First-principles data

Calculations on the [MoO3(C3H2O4)(H2O)]²⁻ dianion in the aqueous phase (distorted octahedral, singlet, ligand bound by 2 carboxyl O; ligand, in any protonation state: malonate) with ωB97M-V/SMD//B3LYP-D4 with no outer waters yield a Mo–O(carboxyl) Wiberg bond index of 0.29, a lowest Wiberg bond index (WBI) among the molybdenum–oxo bonds of 1.50, a WBI_max(Mo=O) of 1.53 and a Wiberg bond order between Mo and coordinated water of 0.15.